First-principles data

Calculations on a freestanding sheet of monoclinic SnZrS4 [P2/m] (1 layer) with rev-vdW-DF2 yield an IP of 6.90 eV.
With LDA, we obtain for a freestanding sheet of Janus SnSSe [P3m1] (5 layers) (remark: doubtful) an IP of 6.57 eV.
Calculations on a freestanding sheet of trigonal WSSe [P-3m1] (1 layer) with PBE0@PBE (remark: doubtful) yield an IP of 5.61 eV.
With GGA-PBEsol, we obtain for the (010) surface of SnSiO4 [Cmmm] (9.7 Å film) an IP of 7.04 eV.
Calculations on rhombohedral AlInPAs(11-20) surface [R3m] (8.1 Å film) with GGA-PBE yield an IP of 5.30 eV.
Calculations on a freestanding sheet of ordered AlSe0.5S0.5 with revPBE+D3(BJ) (remark: doubtful) yield an IP of 6.04 eV.
With LDA, we obtain for a freestanding sheet of orthorhombic indium monoiodide [Cmcm] (1 layer) an IP of 5.09 eV.
With optB86b-vdW, we obtain for a freestanding sheet of SnSb2S2Te2 (under -0.5% of biaxial strain in its plane) (remark: doubtful) an IP of 4.55 eV.
With PBEsol+D3(BJ), we obtain for a freestanding sheet of 4H-cadmium diiodide (3 layers) an IP of 6.30 eV.
With r²SCAN+rVV10, we obtain for tetragonal AlNO4(100) surface [I-4] (6.9 Å film) an IP of 7.27 eV.
With HSE06@PBE, we obtain for monoclinic caustic soda(010) surface (5.1 Å film) an IP of 5.65 eV.
With GGA-PBE, we obtain for tetragonal ordered Zr0.5Ti0.5O2(100) surface [I-4m2] (3.9 Å film) an IP of 7.18 eV.